{"compound": "rhombohedral SrAl2Zn2Ga2", "space_group": "R-3m, rhombohedral", "system": "keeping the SrMg2Zn2Ga2 lattice", "method": "r2SCAN+SOC", "near-Fermi-level density of states (DOS, window half-width ≈ 0.2 eV) [states/eV per atom]": 0.302}
{"compound": "tetragonal AgCd2InS4", "space_group": "I-42m, tetragonal", "method": "PBEsol", "Debye temperature (elastic) [K]": 214.8}
{"compound": "Hf2PtS4Se2", "space_group": "P3m1", "method": "r2SCAN+D3(BJ)", "ΔE_f [eV atom⁻¹]": -1.36}
{"compound": "tetragonal KMg4SbBi2", "space_group": "P4/mmm, tetragonal", "system": "+2.4% [001] uniaxial strain, lateral dimensions fixed", "method": "WC", "remark": "without LO-TO splitting", "highest phonon wavenumber at q = 0 (without LO–TO splitting) [cm-1]": 260}
{"compound": "hexagonal Cd2MnS3", "space_group": "P6_3mc, hexagonal", "method": "r2SCAN+rVV10", "remark": "not the ground state", "atomic volume [Å3/atom]": 24.0}
{"compound": "tetragonal GaAl4N2P3", "space_group": "I-4m2, tetragonal", "method": "LDA", "ΔE_f [eV atom⁻¹]": -0.76}
{"compound": "tetragonal RbIn4", "space_group": "I4/mmm, tetragonal", "method": "r2SCAN", "atomic volume [Å3/atom]": 31.0}
{"compound": "cubic Mg2NiCu", "space_group": "Fm-3m, cubic", "method": "r2SCAN", "remark": "without LO-TO splitting", "highest phonon wavenumber at q = 0 (without LO–TO splitting) [cm-1]": 310}
{"compound": "CsCl-type CoSi", "space_group": "Pm-3m, cubic", "system": "under uniaxial strain of +0.5% in the [001] direction", "method": "PBEsol", "crystal density [g/cm^3]": 6.929, "average nearest-neighbor distance ⟨d_NN⟩ [angstrom]": 2.384, "shortest Si–X distance (X in the first shell) [angstrom]": 2.384, "d_max from Si to its first coordination shell [angstrom]": 2.384, "mean transverse strain ε_trans [%]": -0.302, "measured": "unstrained CoSi (P213): density 6.56 g/cm³ (300 K)"}
{"compound": "Ba2LaTaO6", "space_group": "P21/c", "method": "r2SCAN", "a-axis length [angstrom]": 6.160, "lattice constant b [angstrom]": 6.099, "unit-cell parameter c [angstrom]": 10.54, "crystal density [g/cm^3]": 7.082, "average nearest-neighbor distance ⟨d_NN⟩ [angstrom]": 2.180, "lattice parameter β (conventional cell) [°]": 125.2}
{"compound": "trigonal Mg3Mn3Se4Te2", "space_group": "P3m1, trigonal", "system": "biaxially strained by +1% in the (0001) plane", "method": "PBEsol", "remark": "not the ground state", "calculated band gap E_g [eV]": 0.00}
{"compound": "rhombohedral InGaZnO4", "space_group": "R3m, rhombohedral", "system": "strained +4.5% in shear between [0001] and [11-20]", "method": "PBEsol", "strain energy [meV/atom]": 4.444, "stress in shear [GPa]": 2.707}
{"compound": "trigonal ordered Zn0.5Hg0.5Te", "space_group": "P3m1, trigonal", "system": "biaxially strained by -1.5% in the (11-20) plane", "method": "WC", "atomic volume [Å3/atom]": 31.5}
{"compound": "orthorhombic Ta3AlC", "space_group": "Cmcm, orthorhombic", "system": "keeping the Ta3GaC lattice", "method": "HSE03", "near-Fermi-level density of states (DOS, window half-width ≈ 0.2 eV) [states/eV per atom]": 0.318}
{"compound": "SnGe3S4", "space_group": "Pm", "system": "-2.4% biaxial strain in the (001) plane", "method": "rVV10", "strain energy [meV/atom]": 7.804, "average of the two in-plane principal stresses (tension taken as positive) [GPa]": -2.382}
{"compound": "orthorhombic RhNiAl2", "space_group": "Cmmm, orthorhombic", "method": "optPBE-vdW", "ΔE_f [eV atom⁻¹]": -0.82}
{"compound": "tetragonal Pd8Al", "space_group": "I4/mmm, tetragonal", "method": "optB88-vdW", "calculated band gap E_g [eV]": 0.00}
{"compound": "Al5NP3Sb", "space_group": "Cm", "method": "HSE06", "near-Fermi-level density of states (DOS, window half-width ≈ 0.4 eV) [states/eV per atom]": 0.043}
{"compound": "orthorhombic In6P3As2Sb", "space_group": "Pmm2, orthorhombic", "method": "r2SCAN+D3(BJ)", "atomic volume [Å3/atom]": 27.7}
{"compound": "rhombohedral Mg7Se2Te5", "space_group": "R3m, rhombohedral", "system": "strained +1.8% in shear between [11-20] and [0001]", "method": "CAM-B3LYP", "remark": "doubtful: the k-mesh, or the interpolation on it, may be too coarse", "calculated minimum direct energy gap [eV]": 7.734}
{"compound": "orthorhombic LaScC", "space_group": "Pmmn, orthorhombic", "method": "PET-OMat-S (machine-learned potential)", "remark": "without LO-TO splitting", "highest phonon wavenumber at q = 0 (without LO–TO splitting) [cm-1]": 431}
{"compound": "hexagonal CuAg3", "space_group": "P-6m2, hexagonal", "method": "PBEsol", "electrical resistivity at 300 K [μΩ·cm]": 3.2}
{"compound": "Sc5YO9", "space_group": "P31m", "method": "HSE06", "atomic volume [Å3/atom]": 11.4}
{"compound": "tetragonal MoNiCu2", "space_group": "P4mm, tetragonal", "method": "MACE-MPA-0 (machine-learned potential)", "G_VRH [GPa]": 58.29, "aggregate Young's modulus Y (VRH) [GPa]": 157.0, "elastic stiffness constant C11 [GPa]": 255.6, "elastic stiffness constant C12 [GPa]": 120.8, "elastic stiffness constant C13 [GPa]": 142.0, "elastic stiffness constant C33 [GPa]": 216.7}